{"compound": "B4PAsSb2", "space_group": "R3m", "system": "(11-20) surface, 3.5 Å film", "method": "r2SCAN", "EA [eV]": 4.03}
{"compound": "ZrRu2Si2", "space_group": "I4/mmm, #139", "system": "(100)-oriented surface, 8.1 Å film", "method": "r2SCAN", "surface energy [J/m²]": 2.57}
{"compound": "Sc2RuCo", "space_group": "P4/mmm", "system": "(110) surface, 11.1 Å film", "method": "HSE06", "remark": "doubtful", "electronic density of states near the Fermi level (within about 0.2 eV) [states/eV per atom]": 0.512}
{"compound": "Ti4CoCu3", "space_group": "I4mm, #107", "system": "neutral Ti vacancy (V_Ti) (site 2 of 3), 32-atom cell, from the pure elements", "method": "r²SCAN+rVV10", "formation energy [eV]": 2.64}
{"compound": "LiO", "space_group": "Pnma, #62", "system": "(001)-oriented surface, 12.3 Å film", "method": "SevenNet-l3i5 (machine-learned potential)", "surface energy [J/m²]": 0.58}
{"compound": "Mg2CdZn2Se5", "space_group": "Imm2, #44", "system": "Sb atom occupying a Se lattice site (Sb_Se) (next to 3 Mg and 1 Zn), 5% Sb", "method": "HSE06", "remark": "doubtful", "computed maximum gap around the Fermi energy [eV]": 1.107}
{"compound": "ScNiSi3", "space_group": "Cmmm", "system": "(100) surface, 7.6 Å film", "method": "r²SCAN+rVV10", "vacuum work function [eV]": 4.71}
{"compound": "HfTi3V6Mo4", "space_group": "Cm, #8", "method": "r2SCAN", "average distance from Ti to its 14 nearest neighbors [angstrom]": 2.871, "average distance from Hf to its 14 nearest neighbors [angstrom]": 2.920}